{"formula": "ZrCoRhSn", "sg": "F-43m, cubic", "xc": "r2SCAN", "sizes of spin moments (with spin-orbit coupling, Co) [μB]": 1.68, "sizes of spin moments (with spin-orbit coupling, Rh) [μB]": 0.38, "net spin moment (with spin-orbit coupling) [μB per formula unit]": 2.00}
{"formula": "LaPd2GaGe", "sg": "P4/nmm, tetragonal", "xc": "r2SCAN", "plasma frequency [eV]": 4.67, "rms Fermi velocity [×10⁵ m/s]": 5.00, "resistivity times mean free path [×10⁻¹⁶ Ω m²]": 12.0, "lowest plasma frequency [eV]": 3.95, "highest plasma frequency [eV]": 4.99, "resistivity times mean free path along best axis [×10⁻¹⁶ Ω m²]": 10.3}
{"formula": "CaNbWO6", "sg": "Pc, monoclinic", "xc": "r2SCAN+U", "electron effective mass [m_e]": 3.00}
{"formula": "Rb3LiCo2Br8", "sg": "P-3m1", "xc": "r2SCAN+U+rVV10", "electron mass (along c) [m_e]": 13}
{"formula": "NOF", "sg": "P212121", "xc": "r2SCAN+rVV10", "bulk over shear modulus": 1.69, "longitudinal sound speed [km/s]": 3.13, "transverse sound speed [km/s]": 1.80, "mean sound speed [km/s]": 2.00, "Debye temperature [K]": 251, "minimum lattice thermal conductivity [W/(m K)]": 0.66}
{"formula": "Bi2FeF8", "sg": "C2/m, monoclinic", "xc": "r2SCAN+U+rVV10", "mean spins with what they induce (Fe) [μB]": 4}
{"formula": "C20H40CuN6O8", "sg": "P-1, triclinic", "xc": "r2SCAN+rVV10", "magnetisation [T]": 0.019}
{"formula": "Ta2Ge", "sg": "I4/mcm, tetragonal", "xc": "r2SCAN", "bulk modulus [GPa]": 215}
{"formula": "TlAg2CuF8", "sg": "I-4, tetragonal", "xc": "r2SCAN", "volume [Å³/atom]": 13.2}
{"formula": "Fr2KCrF6", "sg": "Fm-3m", "xc": "r2SCAN+U", "magnetisation [T]": 0.19}
{"formula": "Y4GaTe2Se", "sg": "P2/m", "xc": "r2SCAN+rVV10", "bulk modulus [GPa]": 66}
{"formula": "Mn2H2I7", "sg": "P1, triclinic", "xc": "r2SCAN+U+rVV10", "formation energy [eV/atom]": -0.39}
{"formula": "Na3Li2ReO6", "sg": "C2/m", "xc": "r2SCAN shifted to the HSE06 gap", "refractive index at 589 nm (at 32° from c)": 2.13, "refractive index at 589 nm (along b)": 2.18, "refractive index at 589 nm (at 13° from a)": 2.20}
{"formula": "La3ZnSi3", "sg": "Imm2, orthorhombic", "xc": "r2SCAN", "bulk modulus [GPa]": 72}
{"formula": "TaMnFe2C", "sg": "P4/mmm, tetragonal", "xc": "r2SCAN", "interband ε2 (3 eV)": 25, "interband ε2 (5 eV)": 11}
{"formula": "Bi3Te", "sg": "Pmm2, orthorhombic", "xc": "r2SCAN+rVV10", "density [g/cm³]": 9.29}
{"formula": "SrMg9Au2", "sg": "I41/amd, tetragonal", "xc": "r2SCAN", "absorption of a small sphere in water (400 to 700 nm) [μm²/μm³]": 15, "absorption of a small sphere in water (700 to 1350 nm) [μm²/μm³]": 2.9}
{"formula": "LaMnGeO5", "sg": "P-1, triclinic", "xc": "r2SCAN+U", "mean Bader charge (La) [e]": 2.23, "mean Bader charge (Mn) [e]": 1.87, "mean Bader charge (Ge) [e]": 2.42, "mean Bader charge (O) [e]": -1.30}
{"formula": "Fr3Pt2O4", "sg": "Cmcm, orthorhombic", "xc": "HSE06", "calculated least direct gap [eV]": 1.05}
{"formula": "Ni5Pd", "sg": "Cmmm, orthorhombic", "xc": "r2SCAN", "mean Bader basin volume (Ni) [Å³]": 10.7, "mean Bader basin volume (Pd) [Å³]": 14.6}
{"formula": "NbV2W", "sg": "P4/mmm, tetragonal", "xc": "r2SCAN", "mean interband ε2 from 800 to 2500 nm": 41}
{"formula": "TiCu5In2", "sg": "P4/mmm, tetragonal", "xc": "r2SCAN", "mean Bader basin volume (Ti) [Å³]": 10.9, "mean Bader basin volume (Cu) [Å³]": 14.0, "mean Bader basin volume (In) [Å³]": 17.5}
{"formula": "Hf3CPN", "sg": "P-3m1, trigonal", "xc": "r2SCAN", "calculated band gap [eV]": 0.00}
{"formula": "AgPt2S4", "sg": "Fd-3m, cubic", "xc": "r2SCAN", "permittivity at 633 nm (ε1)": 14, "permittivity at 633 nm (ε2)": 9.9}